We ran GGA-PBEsol on Cs2PbSb2 [Ibam] (remark: doubtful: the gap is so narrow that the bands may be inverted) and found that its directionally averaged hole effective mass (harmonic mean) is 0.713 mₑ. When tetragonal lead cadmium sulfide Pb<sub>4</sub>CdS<sub>5</sub> [I4/m] is calculated with TASK, the directionally averaged hole effective mass (harmonic mean) is 0.363 mₑ. When rhombohedral Zn<sub>5</sub>HgS<sub>4</sub>Te<sub>2</sub> [R3] is calculated with r²SCAN, the directionally averaged hole effective mass (harmonic mean) is 0.334 mₑ. When orthorhombic InCa<sub>2</sub>PN<sub>4</sub> [Pmn2<sub>1</sub>] is calculated with r2SCAN+D4, the directionally averaged hole effective mass (harmonic mean) is 2.137 mₑ. When tetragonal K<sub>2</sub>CsAsO<sub>4</sub> [I-42m] is calculated with r²SCAN (remark: doubtful), the directionally averaged hole effective mass (harmonic mean) is 3.635 mₑ. We ran GGA-PBEsol on rhombohedral tin aluminum tantalum oxide Sn<sub>2</sub>AlTaO<sub>6</sub> [R-3] and found that its directionally averaged hole effective mass (harmonic mean) is 0.424 mₑ, its isotropic shear modulus μ (Hill approximation) is 64.19 GPa, its E<sub>Hill</sub> is 169.5 GPa, its elastic stiffness c11 is 254.2 GPa and its elastic stiffness c12 is 125.1 GPa. We ran GGA-PBEsol on monoclinic CdCaC<sub>4</sub>N<sub>4</sub>S<sub>4</sub> [C2] (remark: doubtful: two programs disagree under PBEsol) and found that its directionally averaged hole effective mass (harmonic mean) is 4.800 mₑ. We ran GGA-PBEsol on BaAu2TiTe4 [I222] and found that its directionally averaged hole effective mass (harmonic mean) is 0.268 mₑ. We ran MS1 on tetragonal cesium strontium fluoride Cs<sub>2</sub>SrF<sub>4</sub> [I4/mmm] (remark: doubtful) and found that its directionally averaged hole effective mass (harmonic mean) is 6.001 mₑ. We ran GGA-PBEsol on hexagonal HfSiC<sub>2</sub> [P6<sub>3</sub>mc] and found that its directionally averaged hole effective mass (harmonic mean) is 0.371 mₑ, its isotropic shear modulus μ (Hill approximation) is 55.18 GPa, its E<sub>Hill</sub> is 149.7 GPa, its elastic stiffness c11 is 289.3 GPa and its elastic stiffness c12 is 101.9 GPa. We ran GGA-PBEsol on orthorhombic NbInTlRbTe<sub>4</sub> [I222] and found that its directionally averaged hole effective mass (harmonic mean) is 0.417 mₑ, its isotropic shear modulus μ (Hill approximation) is 5.38 GPa, its E<sub>Hill</sub> is 14.63 GPa, its Poisson's ratio (Hill) is 0.360 and its longitudinal wave velocity of the polycrystalline aggregate is 2.044 km s⁻¹. When trigonal scandium indium gallium oxide Sc<sub>2</sub>InGaO<sub>6</sub> [P-3m1] is calculated with GGA-PBEsol, the directionally averaged hole effective mass (harmonic mean) is 0.679 mₑ, the isotropic shear modulus μ (Hill approximation) is 44.16 GPa, the E<sub>Hill</sub> is 121.8 GPa, the elastic stiffness c11 is 250.6 GPa and the elastic stiffness c12 is 210.1 GPa. We ran SOGGA11 on ScGaF6 [Fm-3m] (remark: doubtful) and found that its directionally averaged hole effective mass (harmonic mean) is 4.129 mₑ. We ran rev-vdW-DF2 on Ba4Cl3FAt4 [I-42m] and found that its directionally averaged hole effective mass (harmonic mean) is 0.821 mₑ. We ran GGA-PBEsol on monoclinic AgCsH<sub>4</sub>N<sub>2</sub> [Pm] and found that its directionally averaged hole effective mass (harmonic mean) is 2.931 mₑ. When W2Mo2Te5Se3 [Pm] is calculated with SOGGA, the directionally averaged hole effective mass (harmonic mean) is 1.475 mₑ. We ran r²SCAN on AgHg2BS4 [I-4] (remark: doubtful) and found that its directionally averaged hole effective mass (harmonic mean) is 0.253 mₑ. When orthorhombic silver tin telluride Ag<sub>2</sub>SnTe<sub>3</sub> [Cmc2<sub>1</sub>] is calculated with r²SCAN (remark: doubtful: the gap is so narrow that the bands may be inverted), the directionally averaged hole effective mass (harmonic mean) is 1.118 mₑ. We ran MGGAC on trigonal NaKTeBr<sub>6</sub> [P312] (remark: doubtful) and found that its directionally averaged hole effective mass (harmonic mean) is 3.484 mₑ. We ran r²SCAN on monoclinic ScLuNa<sub>2</sub>SeS<sub>3</sub> [Pm] and found that its directionally averaged hole effective mass (harmonic mean) is 0.526 mₑ. When orthorhombic VAl<sub>3</sub>O<sub>4</sub>Cl<sub>4</sub> [Fmm2] is calculated with HSE06+D3(BJ) (remark: doubtful), the directionally averaged hole effective mass (harmonic mean) is 3.014 mₑ. When ScInN2 [P4/nmm] is calculated with r2SCAN+D3(BJ), the directionally averaged hole effective mass (harmonic mean) is 0.503 mₑ. We ran HLE16 on tetragonal lithium cadmium aluminum selenide LiCd<sub>2</sub>AlSe<sub>4</sub> [I-4] and found that its directionally averaged hole effective mass (harmonic mean) is 0.723 mₑ. We ran DFT-LDA on tetragonal Mg<sub>2</sub>Na<sub>2</sub>PAs [P4mm] and found that its directionally averaged hole effective mass (harmonic mean) is 0.302 mₑ. When rhombohedral potassium aluminum sulfide KAlS<sub>2</sub> [R-3m] is calculated with SCAN, the directionally averaged hole effective mass (harmonic mean) is 0.778 mₑ. We ran r2SCAN+rVV10 on Mg2HgZn3Te6 [P3m1] and found that its directionally averaged hole effective mass (harmonic mean) is 0.283 mₑ. When K4OBrI [I4mm] is calculated with r²SCAN (remark: doubtful), the directionally averaged hole effective mass (harmonic mean) is 1.700 mₑ. We ran rSCAN on tetragonal cesium potassium bromide CsK<sub>2</sub>Br<sub>3</sub> [I4/mmm] (remark: doubtful) and found that its directionally averaged hole effective mass (harmonic mean) is 1.447 mₑ. When PbMg4Te3Se2 [C2/m] is calculated with GGA-PBEsol (remark: doubtful), the directionally averaged hole effective mass (harmonic mean) is 0.402 mₑ. We ran mBEEF on monoclinic strontium calcium tin oxide SrCaSn<sub>3</sub>O<sub>8</sub> [Cm] and found that its directionally averaged hole effective mass (harmonic mean) is 6.072 mₑ. When orthorhombic GaIn<sub>5</sub>As<sub>4</sub>Sb<sub>2</sub> [C222] is calculated with HISS, the directionally averaged hole effective mass (harmonic mean) is 0.091 mₑ. We ran PBEsol+D3(BJ) on orthorhombic cesium indium bromide CsInBr<sub>3</sub> [Imm2] (remark: doubtful) and found that its directionally averaged hole effective mass (harmonic mean) is 1.661 mₑ.